In<sub>3</sub>N<sub>2</sub>As (1 0 0) surface in Imm2, 5.6 Å thin film
functional: GGA-PBEsol
conduction band minimum below the vacuum level: 4.45 eV

HfSnSe<sub>2</sub>S<sub>2</sub> in Cm
functional: r2SCAN+D3(BJ)-ATM
calculated band gap: 0.93 eV

Sc2SeTe2 in P-6m2, (11-20) surface, 4.4 Å film
functional: GGA-PBEsol
conduction band minimum below the vacuum level: 4.64 eV

MoAl<sub>5</sub> (10-10) surface in P6<sub>3</sub>22, 12.7 Å thin film
functional: r²SCAN
mean nearest-neighbor separation: 2.680 angstrom
z<sub>max</sub> − z<sub>min</sub> of the slab's atomic positions: 11.25 angstrom
minimum atomic pair distance r<sub>min</sub>: 2.584 angstrom

Cu<sub>5</sub>Ag<sub>3</sub> in I4/mmm
functional: r²SCAN
density: 9.707 g/cm^3
mean nearest-neighbor separation: 2.672 angstrom
lattice parameter a: 5.435 angstrom
unit cell dimension c: 7.428 angstrom
mean nearest-neighbour (NN) distance of silver for a coordination number of 12: 2.687 angstrom
mean nearest-neighbour (NN) distance of copper for a coordination number of 12: 2.687 angstrom

ZrSSe in P-3m1, free-standing 2D crystal, 2 monolayers
functional: rev-vdW-DF2
cleavage energy E<sub>cl</sub>: 0.35 J/m2

YInTeSe (11-20) surface in R3m, 4.2 Å thin film
functional: GGA-PBEsol
calculated band gap: 1.65 eV

Ge<sub>3</sub>C in P3m1
functional: PET-OMat-S (machine-learned potential)
formation energy from the elements: 0.55 eV atom⁻¹

ZrSiC<sub>2</sub> in R3m, neutral Si vacancy (V<sub>Si</sub>), periodic cell with 28 atoms
functional: LDA
remark: doubtful: the moment doesn't fit the electron count, so bands are partly filled on this k-mesh
net spin magnetization integrated over the cell: 1.142 μ_B
max. atomic spin moment m<sub>s</sub>: 0.233 μ_B

Ta3Nb2C5 in R-3m, neutral Ta vacancy (site 1 of 2), 40-atom cell, from the pure elements
functional: r²SCAN
E<sub>f</sub>: 4.19 eV

Hf<sub>4</sub>C<sub>3</sub>N in R-3m, P-on-C substitution (P<sub>C</sub>) (site 2 of 2), substituted fraction x = 1/12
functional: MACE-MPA-0 (machine-learned potential)
ΔE<sub>sub</sub>: 1.06 eV

Sn<sub>2</sub>Sb<sub>2</sub>SeTe<sub>4</sub> (0 1 0) surface in Cm, 12.2 Å thin film
functional: GGA-PBE
remark: doubtful: it includes the strain energy of another functional's geometry
surface formation energy: 0.12 J/m2

YMnAl, (100)-oriented film, approximately 10 Å thick, indexed in the ordered unit cell, with Pb on the outermost Al sites
functional: GGA-PBE
near-Fermi-level density of states (DOS, window half-width ≈ 0.2 eV): 0.945 states/eV per atom
spin polarization around the Fermi energy: -20.93 %
max. atomic spin moment m<sub>s</sub>: 2.729 μ_B

beta-cristobalite SiO2 in I-42d, (110) surface, 10.7 Å film
functional: revPBE+D3(BJ)
ionization potential: 8.07 eV
experiment: SiO2 (amorphous): ionisation energy = 9.4 eV

TaRu<sub>2</sub>Al in P4/mmm, Ge-on-Al substitution (Ge<sub>Al</sub>), 25% Ge doping
functional: GGA-PBEsol
remark: doubtful
near-Fermi-level density of states (DOS, window half-width ≈ 0.4 eV): 0.427 states/eV per atom

Ga<sub>3</sub>AsSb<sub>2</sub> in Imm2
functional: PBE+D3(BJ)
remark: doubtful: it includes the strain energy of another functional's geometry
formation energy from the elements: -0.15 eV atom⁻¹

rhombohedral Bi<sub>2</sub>Se<sub>3</sub> in R-3m, free-standing 2D crystal, 2 monolayers
functional: r2SCAN+D4
conduction band minimum below the vacuum level: 5.01 eV

NiH, (001) film, about 7 Å thick, with Co for the outermost Ni
functional: GGA-PBE
net magnetic moment μ: 0.39 μB/atom

fcc Co (1 1 1) surface, 16.0 Å thin film
functional: GGA-PBE
net magnetic moment μ: 1.65 μB/atom

β-NaFeO2-type LiGaS<sub>2</sub> (1 0 0) surface, 9.8 Å thin film
functional: LDA
conduction band minimum below the vacuum level: 3.88 eV

Ti3C2Ge in P63/mmc, Zr substituting for Ti (6-fold site), 1 in 24
functional: GGA-PBE
remark: doubtful: it includes the strain energy of another functional's geometry
ΔE<sub>sub</sub>: 0.45 eV

MgCd<sub>2</sub>Zn<sub>3</sub>O<sub>6</sub> (1 0 0) surface in C2, 10.1 Å thin film
functional: GGA-PBE
surface formation energy: 0.78 J/m2

PTeAsSe<sub>2</sub> in Cm, free-standing 2D crystal, 2 monolayers
functional: HSE06@PBE
calculated band gap: 0.57 eV

ordered SnPtS<sub>3.5</sub>Se<sub>0.5</sub> in P3m1, neutral interstitial S (S<sub>i</sub>), 36-atom cell, μ<sub>i</sub> = μ<sub>i</sub>(pure element)
functional: PBE+D3(BJ)
E<sub>f</sub>: 0.91 eV